Computed values

Within ωB97X-D3(BJ), the transition state of the gas-phase reaction MoOCl4 + SiH3OSiOSiH3 → MoO(SiCl(OSiH3)2)Cl3 (singlet path; second reactant: a molecular model of a twofold Si, which is a silylene; surface modeled: silica) is found to have a Mo-Cl distance (breaking bond) of 2.39 Å, a Mo-Cl Mayer bond order (breaking bond) of 0.88, a Mo-Si distance (forming bond) of 2.76 Å, a Mo-Si Mayer bond order (forming bond) of 0.56, a Si-Cl distance (forming bond) of 2.88 Å and a Si-Cl Mayer bond order (forming bond) of 0.17.

Within r2SCAN-D4/SMD//B3LYP-D4, the aqueous oxidation of the Si-B bond of SiH2(OH)-BH3⁻ (a cluster model of boron-doped silicon) by H2O2 with HCl (3 further explicit waters, etchant at 1 mol/L, its parts already together, one-step oxidation) (remark: this method missed its lab check) is found to have a Gibbs energy of the reactant complex relative to the separated reactants (25 °C) of -1.7 kJ/mol, a Gibbs energy of the transition state relative to the separated reactants (Si-O forms, B-O forms, Si-B breaks, O-O breaks and H transfer, 25 °C) of 58.1 kJ/mol and a Gibbs energy of the product complex relative to the separated reactants (25 °C) of -490.2 kJ/mol.

Within DD-RSH-CAM, substitutional scandium on the aluminum site in GaAl$_7$N$_8$ (gallium aluminum nitride) (Cm) (an ordered alloy, on the 2a site with 4 N neighbours at a mean 1.90 Å) is found to have a highest stable charge of 1 e and a lowest stable charge of 0.00 e.

H$_2$O* → OH* + H* on Rh(211) already carrying 2.8 × 10¹⁴ CH$_2$CHCH$_2$/cm² (1.07 nm² cell) was studied in harmonic transition-state theory on RPBE//rev-vdW-DF2, where its log10 of the forward rate constant in s⁻¹ (200 °C) equals 5.8, its log10 of the forward rate constant in s⁻¹ (300 °C) equals 6.9, its log10 of the forward rate constant in s⁻¹ (400 °C) equals 7.8 and its log10 of the backward rate constant in s⁻¹ (300 °C, per site at unit coverages) equals 6.9.

The reaction B-O-H* + ZnEt2 → B-O-ZnEt* + C2H6 (next cycle's ligand exchange; following O-H* + BCl3 → O-BCl2* + HCl and then O-BCl2* + H2O → O-BCl(OH)* + HCl and then O-BCl(OH)* + H2O → O-B(OH)2* + HCl; the grafted B is bonded to one O of the surface) on α-cristobalite SiO$_2$(101) with a single-silanol surface concentration of 4.9 × 10¹⁴ cm⁻² (1.63 nm² cell) was studied in HSE06-D3(BJ)//r2SCAN+rVV10 (remark: r2SCAN+rVV10 missed its lab check on barriers), where its activation barrier (from the adsorbed state) equals 0.70 eV, its transition-state energy (relative to the separated reactants) equals -0.02 eV, its reverse barrier (from the adsorbed products) equals 1.62 eV and its overall barrier (largest rise from any state to a later one, desorption included) equals 0.70 eV.

Within harmonic transition-state theory on r2SCAN+rVV10//rev-vdW-DF2, the surface reaction MoCl$_4$* + SiI$_3$* ⟶ MoCl$_3$* + SiClI$_3$* on the Si-terminated Mo$_5$Si$_3$(110) slab (remark: the same calculation in rev-vdW-DF2 missed its lab check on barriers; a bond is so stretched that an adsorbate may be little more than its pieces; close to its periodic image, so may depend on the cell's size; the barrier may be far too high, as the path may not begin at the reactant's lowest pose; the path may not begin at the reactant's pose; only an estimate, as no saddle converged; further bonds break past the saddle) is found to have a log10 of the forward rate constant in s⁻¹ (200 °C, per site at unit coverages) of -10.7, a log10 of the forward rate constant in s⁻¹ (300 °C, per site at unit coverages) of -6.3 and a log10 of the forward rate constant in s⁻¹ (400 °C, per site at unit coverages) of -3.3.

the elementary step CH$_3$CH$_2$I* → CH$_2$CH$_2$I* + H* on F-covered Mo(110) with 10.7 preadsorbed F atoms per nm² (1.12 nm² cell) was studied in rev-vdW-DF2 (remark: this method missed its lab check on clean surfaces' barriers; the layer rearranges into a higher form than its reference, and a lower one may exist; an adsorbed state may be short-lived; the layer has a lower arrangement that the search missed; the barrier may be too high, as the path starts above the reactants' lowest state), where its reverse activation barrier from the separately adsorbed products equals 1.04 eV.

Within r2SCAN, a Zn atom (bonded to 4 O; 3.04 Å from the defect) at interstitial H (charge -1; as H on metal; nearest metals Zn at 1.7 Å, Zn at 2.0 Å, Zn at 2.4 Å, Zn at 2.5 Å and Zn at 2.9 Å) in amorphous GaZnO_x (Ga/Zn = 1/5) (remark: not checked against measurements; a learned potential made the glass; usually not the lowest form at this charge; without the cell's charged background, about 0.2 eV higher per unit of positive charge; with the core hole its sign may differ) is found to have an initial-state Zn 1s binding-energy shift (relative to its element's mean in the defect-free film) of -0.20 eV and an initial-state Zn 1s binding-energy shift (relative to the same atom without the defect) of 0.02 eV.

Within r2SCAN, a Zn atom (neighbours O at 1.90, 2.01 and 2.07 Å; H at 1.68 Å; nearest metal Zn at 2.63 Å; 1.68 Å from the defect) at interstitial H (charge -1; as H on metal; nearest metals Zn at 1.7 Å, Zn at 1.8 Å, Zn at 2.8 Å, Zn at 3.0 Å and In at 3.0 Å) in amorphous In-Ga-Zn-O (In:Ga:Zn = 1:1:2) (remark: such values missed their lab check; a learned potential made the glass; usually not the lowest form at this charge; the sign means little, as η is near 1) is found to have a quadrupole coupling C_Q of ⁶⁷Zn of 24.6 MHz and a field-gradient asymmetry η of 0.98.

Within HSE06+D3(BJ), H at an interstitial site near the interface between the WSe$_2$ monolayer and its amorphous HfO$_2$ overlayer (5.6 Å into the amorphous HfO2 from interface 2, bonded to 1 O at charge +1, bonded to 3 Hf at charge -1) (remark: one site in one model) is found to have a net spin moment (charge state 0) of 1 μB, a length of the H atom's shortest bond, to Hf (charge state 0) of 2.370 Å, an intrinsic atomic orbital (IAO) charge of the H atom (charge state 0) of 0.02 e and a largest Hirshfeld spin of one atom, on H (charge state 0) of 0.52 μB.

Within r2SCAN ΔSCF on HSE06 geometries, a Si atom (bonded to 4 O at 1.59 to 1.63 Å; bonded to the added O; 4.3 Å into the amorphous SiO2 from the interface) at a Si dangling bond (backed by three O) with added OH (charge 0; 4.5 Å into the amorphous SiO2 from the interface) in a stack of SiO2 on Si(110) (remark: atoms' shifts narrowly missed their lab check; one small model of the interface; the frozen core made Si's shifts 12% too large in test molecules; includes this model's interface dipole) is found to have a core-level Si 2p binding-energy shift (relative to the mean line inside the Si without the defect) of 3.48 eV.

I migration by the interstitial mechanism in TiSi2 (Cmcm) (at rest I takes a site of Si and pushes that atom out, in the fastest direction, along [001], under 1 bar each of HI and H2, as if the solution stayed dilute and no compound formed) was studied in r2SCAN+rVV10 + harmonic transition-state theory on rescaled r2SCAN geometries and vibrations (remark: not checked against measurements; the lowest interstitial has a host atom off its site, which may take a high barrier to reach; the small cell strains the interstitial, raising its energy; the small cell strains the saddle, raising its energy; a lower path may have been missed; reaching this path from the most stable site may cost more), where its log10 of the permeability in atoms/(m s) (100 °C) equals -133.0, its log10 of the permeability in atoms/(m s) (400 °C) equals -66.4 and its log10 of the permeability in atoms/(m s) (800 °C) equals -35.4.

Within RPBE-D3(0) on r2SCAN+rVV10 geometries, one S atom on free-standing monolayer 1H-MoS2 with O in place of one S of the upper face (remark: r2SCAN+rVV10 missed the one such barrier measured; bonds of the sheet break open; the guest pulls one of the sheet's atoms from its place; the atom probably desorbs more easily than it passes; changing places with one of the sheet's atoms may be far easier; partly strain, at r2SCAN+rVV10's lattice constant) is found to have a barrier to pass through the sheet from where it lands (from above) of 5.09 eV and a barrier to pass through the sheet from where it lands (from below) of 5.08 eV.

Within r2SCAN, substitutional carbon on the aluminum site paired with substitutional yttrium on the aluminum site in alpha-alumina (charge +2, C1 symmetry, local vibrational mode: the 3rd highest of 3, mostly of atoms other than the defect's C) (remark: its lab check passed, but had no case like this) is found to have a harmonic wavenumber of 1059 cm-1.

one Ti atom adsorbed on the Cu(100) slab with an applied equibiaxial tensile strain of 1.5% was studied in r2SCAN+rVV10, where its energy change on exchange with a surface atom equals -0.543 eV.

The band of the skeletal bend at N bonded to two C and Si (mixed with the skeletal bend at SiH2 bonded to N and O; N-Si stretch of SiH2 bonded to N and O; the 2nd highest in wavenumber of 3 such; one mode per cell) at the reacting site before the step O-SiH2(NEt2)* + H2O → O-SiH2(OH)* + HNEt2 (earlier: SiH2(NEt2)2 binds at O-H and loses NEt2 as HNEt2) on amorphous InGaZnO$_4$ slab bearing 6.9 OH per square nanometer of surface (1.2 nm² cell) was studied in rev-vdW-DF2 (remark: not checked against measurements; one small patch, and a learned potential made the glass), where its infrared intensity (per cell, field normal to the surface) equals 0.0 km/mol.

Within HSE06 on r2SCAN geometries, an In atom (neighbours O at 2.06, 2.06, 2.11, 2.22 and 2.25 Å; nearest metal Zn at 3.11 Å; 2.53 Å from the defect) at interstitial H (charge +1; as a hydroxyl; nearest metals Zn at 2.5 Å, In at 2.5 Å, In at 2.8 Å, In at 2.9 Å and Ga at 2.9 Å) in amorphous In-Ga-Zn-O (In:Ga:Zn = 3:1:2) (remark: such values missed their lab check, which had only other elements; a learned potential made the glass) is found to have a quadrupole coupling C_Q of ¹¹⁵In of 342 MHz and a field-gradient asymmetry η of 0.63.

Be migration by the vacancy mechanism in ZrN (Fm-3m) (on N's site, paired with a vacancy of N) was studied in RPBE on r2SCAN geometries (remark: not checked against measurements; activation energies built on it missed their lab check), where its migration barrier (in all three dimensions) equals 3.22 eV and its top of the highest hop in which the guest moves (above the lowest guest-vacancy pair) equals 3.22 eV.

Within PBEsol (partly with r2SCAN force constants) + T-matrix and Boltzmann transport, arsenic at an interstitial site in monoclinic hafnium oxide (P2$_1$/c) (charge +3, no free-carrier scattering, averaged over directions) (remark: the same calculation in r2SCAN missed its lab check on dopants that give free carriers; the defect's scattering is probably a little low; the host's anharmonic force constants fit less well than usual) is found to have a lattice thermal conductivity at 300 K (1e17 defects/cm³) of 13.1 W/(m K), a lattice thermal conductivity at 300 K (1e18 defects/cm³) of 13.1 W/(m K), a lattice thermal conductivity at 300 K (1e19 defects/cm³) of 12.5 W/(m K), a lattice thermal conductivity at 300 K (1e20 defects/cm³) of 9.50 W/(m K) and a lattice thermal conductivity at 300 K (1e21 defects/cm³) of 4.71 W/(m K).

Within rev-vdW-DF2, CHCHCHCH* dissociation to CHCHCCH* + H* on the HfN(100) surface exposing both Hf and N (remark: this method missed its lab check) is found to have an activation barrier from the adsorbed reactant of 1.35 eV.

Within HSE06 ΔSCF on r2SCAN geometries, Ga on Zr's site next to Y on Zr's site in monoclinic ZrO2 (P21/c) (charge -2, atom: O with 1 Ga at 1.91 Å, 1 Zr at 2.08 Å and 1 Y at 2.22 Å, 1.9 Å from the defect) (remark: such values missed their lab check) is found to have a core-level O 1s binding-energy shift (relative to the same site in the perfect crystal) of -0.79 eV and a core-level O 1s binding-energy shift (relative to the mean over O's sites in the perfect crystal) of -1.04 eV.

Cu on Si's site in 4H-SiC (P63mc) (4H polytype, charge -3, on the Si site with 4 C at 1.89 to 1.90 Å, atom: C with 3 Si at 1.80 Å and 1 Cu at 2.04 Å, 2.0 Å from the defect) was studied in r2SCAN, where its Bader charge of C (ground state) equals -2.64 e and its change in the Bader charge of C (from the perfect crystal) equals 0.13 e.

An O atom (bonded to 3 Ga at 1.85 to 1.96 Å) in amorphous In-Ga-Zn-O (In:Ga:Zn = 2:3:1) (defect-free, quenched sample 3) was studied in r2SCAN (remark: such values missed their lab check; a learned potential made the glass), where its quadrupole coupling C_Q of ¹⁷O equals 6.50 MHz and its field-gradient asymmetry η equals 0.42.

The O atom (of those within 4 Å) whose 1s level changes most at an O vacancy (charge 0) in amorphous In-Ga-Zn-O (In:Ga:Zn = 1:3:2) was studied in r2SCAN with half a core hole (remark: such values missed their lab check; a learned potential made the glass; some sites include a lasting rearrangement of the glass), where its shift of the onset of the O K-edge absorption (relative to the same atom without the defect, mean over the 4 sites where it's bonded to 1 In, 2 Ga and 1 Zn) equals -0.66 eV, its shift of the onset of the O K-edge absorption (relative to the same atom without the defect, mean over the 3 sites where it's bonded to 1 In, 1 Ga and 1 Zn) equals -0.07 eV, its shift of the centroid of the O K-edge absorption (relative to the same atom without the defect, mean over 32 sites) equals -0.04 eV, its shift of the centroid of the O K-edge absorption (relative to the same atom without the defect, lowest of 32 sites) equals -0.63 eV and its shift of the centroid of the O K-edge absorption (relative to the same atom without the defect, highest of 32 sites) equals 0.47 eV.

Within harmonic transition-state theory on RPBE//rev-vdW-DF2, the reaction Ru(CH3)Cp(CO)2* → RuCp(CO)2* + CH3* on Ru(0001) precovered with 6.3 CH3 per nm² (1.59 nm² cell) (remark: the layer rearranges into a higher form than its reference, and a lower one may exist; the search may have missed a lower arrangement of the layer; any barrier to entering the layer is left out; may be too fast, as any rise to the separated fragments isn't counted) is found to have a log10 of the reaction probability per collision from the gas (300 °C, if the layer doesn't block it) of -29.9.

Substitutional nitrogen on the oxygen site paired with substitutional titanium on the hafnium site in HfZrO$_4$ (HZO) (Pc) (polar orthorhombic phase, Hf and Zr in alternate (001) planes, charge 0, spin 1/2, on the O site with 2 Hf and 1 Zr at a mean 2.11 Å, about C1 symmetry, nucleus: Hf with 6 O at 2.03 to 2.27 Å and 1 N at 2.26 Å, 2.26 Å from the atom with the most spin) was studied in HSE06 (remark: this charge is never the stable one), where its net spin on the atom (in its Voronoi cell) equals -0.006 electrons and its net d spin on the atom (in its PAW sphere) equals -0.008 electrons.

Within r2SCAN, Ni$_2$Si (dinickel silicide) (Pnma) (Co2Si-type structure, axes b < a < c, in shear on (010) along [100], other stresses relaxed) is found to have a true shear stress (at 1.4% shear strain) of 1.16 GPa, a true shear stress (at 3.5% shear strain) of 2.91 GPa, a true shear stress (at 7% shear strain) of 5.18 GPa, a true shear stress (at 10.5% shear strain) of 6.66 GPa, a true shear stress (at 11.4% shear strain) of 6.59 GPa and a true shear stress (at 12.2% shear strain) of 6.80 GPa.

Within r2SCAN, a Ga atom (bonded to 5 O at 1.87 to 2.07 Å) in amorphous GaZnO_x (Ga/Zn = 5/1) (defect-free, quenched sample 5) (remark: such values missed their lab check; a learned potential made the glass) is found to have a quadrupole coupling C_Q of ⁷¹Ga of -11.4 MHz and a field-gradient asymmetry η of 0.37.

A gain peak (mostly the antisymmetric C-H stretch of CH3 bonded to N; the higher in wavenumber of 2 such) in the infrared difference spectrum (after less before, reacting groups only, field normal to the surface, 20 cm-1 line width) of the step N-H* + Hf(NMe2)4 → N-Hf(NMe2)3* + HNMe2 on β-Si3N4(10-10) with 4.5 NH2 and 4.5 NH per nm² (1.3 nm² cell) was studied in r2SCAN+rVV10 (remark: such values missed their lab check in r2SCAN+rVV10; the product may have lower forms), where its harmonic wavenumber equals 3037 cm-1.

amorphous InZnO_x (In/Zn = 2/1) (defect-free, quenched sample 8) was studied in HSE06 ΔSCF on r2SCAN geometries (remark: such values missed their lab check; a learned potential made the glass), where its change in the mean binding-energy difference O 1s less In 3d (relative to crystalline In2O3) equals -0.10 eV and its change in the mean binding-energy difference O 1s less Zn 2p (relative to crystalline ZnO) equals -0.36 eV.

Within rev-vdW-DF2//r2SCAN+rVV10, the etch step (*Si)(*SiH)2SiI + HI(g) → (*SiH)2SiI2 + *SiH (HI breaking the Si-Si back bond) on Si(110), with one H on each top Si atom (1.25 nm² cell) (remark: r2SCAN+rVV10 missed its lab check on barriers) is found to have an activation barrier (from the adsorbed state) of 2.27 eV, a transition-state energy (relative to the separated reactants) of 2.05 eV, a reverse barrier of 2.39 eV and an overall barrier (largest rise from any state to a later one) of 2.27 eV.

Within RPBE, Re4 cluster adsorbed on clean RuAl(110) (unreacted with the surface) (remark: the same calculation in r2SCAN+rVV10 missed its lab check) is found to have an energy of the heaped or upright form less the flat-lying form of 1.77 eV.